Computed values

compound, symmetry, method, remark, result
MgZnSe2, I-42d, PBE0, -, calculated minimum direct band gap 3.676 eV
V2Mn2FeAl, Cmcm, PBEsol, -, min. optical phonon freq. at Γ (imag. as negative) 92.26 cm^-1
MnBAsO, Pmc21, CHGNet 0.3.0 (machine-learned potential), doubtful: it relaxed to a cell whose proportions differ from the given one's by over 8%, cell volume per atom 14.4 Å³/atom
URh5Al2, I4/mmm, HSE06, -, density of electronic states g(E) within roughly 0.2 eV on either side of the Fermi level 0.574 states/eV per atom